First-principles data

According to r²SCAN, the (111) surface of Li2RhAl (F-43m) (ending in Li over Rh) has a workfunction of 2.77 eV.
According to r²SCAN, the (100) facet of HfMnSi (#62) (top layer Hf, then Hf) has a workfunction of 3.86 eV.
According to r²SCAN, the (111) facet of La2Rh5B4 (#69) (top layer Rh, then La) has a workfunction of 3.49 eV.
According to r²SCAN, the (001) facet of SrRhGe3 (#107) (top layer Sr, then Ge) has a workfunction of 2.33 eV.
At the r²SCAN level, the (10-11) facet of V4GaC3 (#194) (top layer V, then C (out of VC), Ga (out of VGa), V (out of VGa), V, V, C, C, VC, VGa, C, V (out of VGa) and V) shows a workfunction of 3.72 eV.
According to r²SCAN, the (101) facet of Ca2MgRh4Ge3 (#115) (top layer a half-occupied layer of Ca, then RhGe) has a workfunction of 3.38 eV.
At the r²SCAN level, the (011) facet of HfTi2N2 (#71) (top layer Ti, then N) shows a workfunction of 3.67 eV.
According to r²SCAN, the (100) facet of SrCaPd2Sn4 (#38) (top layer a half-occupied layer of Sn, then CaPd) has a workfunction of 3.92 eV.